Simulation summary

| compound | case | theory | remark | result |
|---|---|---|---|---|
| InGaZnO₄ (amorphous) | O atom (neighbours Ga at 1.93 Å (which has 4 O), Zn at 1.95 Å (5 O), Ga at 1.97 Å (5 O)), quenched sample no. 4, free of defects, convolved with a 1 eV broadening function, energies calibrated on the observed peak of ZnO | r²SCAN with a full core hole | such values missed their lab check; a learned potential made the glass | onset energy of the oxygen K-edge NEXAFS spectrum at the 0.25 Mb level 531.88 eV; centre of gravity of the oxygen K-edge X-ray absorption spectrum over 528–548 eV 538.82 eV; O K-edge XAS peak position (1st of 4 peaks) 534.3 eV; O K-edge absorption peak energy (2nd of 4 peaks) 538.6 eV; photon energy at the 3rd of 4 O K-edge absorption maxima 541.5 eV; 4th peak energy in O K-XANES (of 4 peaks) 545.6 eV |
| amorphous mixed oxide of indium, gallium and zinc in the atomic proportions 2:1:2 | O atom (neighbours Zn at 2.01 Å (which has 4 O), Zn at 2.03 Å (4 O), In at 2.14 Å (5 O), In at 2.31 Å (4 O); 2.43 Å from the defect) at an O vacancy (charge 0; the missing O was bonded to 3 In and 1 Ga; nearest metals Ga at 1.6 Å, In at 1.9 Å, In at 2.4 Å, In at 2.4 Å and Ga at 3.5 Å), spectral broadening 1 eV, measured ZnO peak used as the energy calibration standard | LAK with a full core hole on r²SCAN geometries | such values missed their lab check; a learned potential made the glass | onset energy of the oxygen K-edge NEXAFS spectrum at the 0.25 Mb level 531.29 eV; centre of gravity of the oxygen K-edge X-ray absorption spectrum over 528–548 eV 538.32 eV; O K-edge XAS peak position (1st of 4 peaks) 532.5 eV; O K-edge absorption peak energy (2nd of 4 peaks) 534.8 eV; photon energy at the 3rd of 4 O K-edge absorption maxima 536.9 eV; 4th peak energy in O K-XANES (of 4 peaks) 540.7 eV |
| amorphous mixed oxide of indium, gallium and zinc in the atomic proportions 5:1:3 | O atom (neighbours Ga at 1.90 Å (which has 5 O), Zn at 2.16 Å (4 O), In at 2.16 Å (5 O), Zn at 2.17 Å (5 O); 2.49 Å from the defect) at an O vacancy (charge +2; the missing O was bonded to 3 In and 1 Ga; nearest metals In at 2.3 Å, In at 2.3 Å, Ga at 2.5 Å, In at 2.6 Å and In at 3.4 Å), spectral broadening 1 eV, measured ZnO peak used as the energy calibration standard | LAK with a full core hole on r²SCAN geometries | such values missed their lab check; a learned potential made the glass | onset energy of the oxygen K-edge NEXAFS spectrum at the 0.25 Mb level 531.53 eV; centre of gravity of the oxygen K-edge X-ray absorption spectrum over 528–548 eV 538.40 eV; O K-edge XAS peak position (1st of 3 peaks) 534.1 eV; O K-edge absorption peak energy (2nd of 3 peaks) 537.4 eV; photon energy at the 3rd of 3 O K-edge absorption maxima 541.6 eV |
| amorphous In-Ga-Zn oxide (In:Ga:Zn = 5:1:6) | O atom (neighbours In at 2.07 Å (which has 5 O), In at 2.16 Å (6 O), In at 2.20 Å (6 O)), defect-free, quenched sample 2, 1 eV broadening, energy scale calibrated to ZnO's measured peak | r²SCAN with half a core hole | such values missed their lab check; a learned potential made the glass | onset energy of the oxygen K-edge NEXAFS spectrum at the 0.25 Mb level 531.07 eV; centre of gravity of the oxygen K-edge X-ray absorption spectrum over 528–548 eV 538.05 eV; O K-edge XAS peak position (1st of 3 peaks) 534.5 eV; O K-edge absorption peak energy (2nd of 3 peaks) 539.1 eV; photon energy at the 3rd of 3 O K-edge absorption maxima 544.0 eV |
| amorphous mixed oxide of indium, gallium and zinc in the atomic proportions 1:3:2 | O atom (of those within 4 Å) whose 1s level changes most at an O vacancy (charge 0) | r²SCAN with a full core hole | such values missed their lab check; a learned potential made the glass | O K-edge XANES onset at 0.25 Mb (mean of the 3 sites with 1 In and 2 Ga nearest neighbours, broadened by 1 eV, energy scale aligned to the measured ZnO peak) 531.95 eV; site-averaged O K-edge XANES onset energy (3 sites with 1 In, 2 Ga, and 1 Zn nearest neighbors, 0.25 Mb cross-section criterion, 1 eV broadening, energy scale aligned with the measured ZnO peak) 532.28 eV; O K-edge XAS centroid (528–548 eV, 1 eV broadening, calibrated to the measured ZnO peak, averaged over 16 sites) 538.67 eV; O K-edge NEXAFS centroid position over 528–548 eV, lowest among 16 sites, after broadening by 1 eV and aligning to the peak measured for ZnO 538.27 eV; centre of gravity of the oxygen K-edge X-ray absorption from 528 to 548 eV, with 1 eV broadening and the energy scale set by the measured ZnO peak, largest of 16 site values 538.96 eV; 1σ of the O K-edge XANES centroid (N = 16 sites) 0.18 eV |
| amorphous In-Ga-Zn oxide (In:Ga:Zn = 2:1:1) | O atom (neighbours Zn at 1.95 Å (which has 4 O), Zn at 2.01 Å (4 O), In at 2.04 Å (4 O), Zn at 2.34 Å (5 O); 3.06 Å from the defect) at an O vacancy (charge 0; the missing O was bonded to 3 In and 1 Zn; nearest metals Zn at 1.7 Å, In at 2.1 Å, In at 2.1 Å, In at 2.6 Å and In at 3.5 Å), 1 eV broadening, energy scale calibrated to ZnO's measured peak | r²SCAN with half a core hole | such values missed their lab check; a learned potential made the glass | onset energy of the oxygen K-edge NEXAFS spectrum at the 0.25 Mb level 531.20 eV; centre of gravity of the oxygen K-edge X-ray absorption spectrum over 528–548 eV 538.43 eV; O K-edge XAS peak position (1st of 3 peaks) 534.6 eV; O K-edge absorption peak energy (2nd of 3 peaks) 537.3 eV; photon energy at the 3rd of 3 O K-edge absorption maxima 539.9 eV |
| amorphous mixed oxide of indium, gallium and zinc in the atomic proportions 4:2:3 | O atom (neighbours Ga at 1.82 Å (which has 4 O), Ga at 1.83 Å (4 O), In at 2.20 Å (6 O)), quenched sample no. 3, free of defects, convolved with a 1 eV broadening function, energies calibrated on the observed peak of ZnO | LAK with a full core hole on r²SCAN geometries | such values missed their lab check; a learned potential made the glass | onset energy of the oxygen K-edge NEXAFS spectrum at the 0.25 Mb level 532.38 eV; centre of gravity of the oxygen K-edge X-ray absorption spectrum over 528–548 eV 538.93 eV; O K-edge XAS peak position (1st of 3 peaks) 534.6 eV; O K-edge absorption peak energy (2nd of 3 peaks) 537.1 eV; photon energy at the 3rd of 3 O K-edge absorption maxima 546.4 eV |
| amorphous mixed oxide of indium, gallium and zinc in the atomic proportions 1:2:1 | mean spectrum of 8 random O atoms, quenched sample no. 4, free of defects, convolved with a 1 eV broadening function, energies calibrated on the observed peak of ZnO | LAK with a full core hole on r²SCAN geometries | such values missed their lab check; a learned potential made the glass | onset energy of the oxygen K-edge NEXAFS spectrum at the 0.25 Mb level 532.14 eV; centre of gravity of the oxygen K-edge X-ray absorption spectrum over 528–548 eV 538.52 eV; photon energy hν of the single maximum in the O K-edge photoabsorption cross-section 534.2 eV |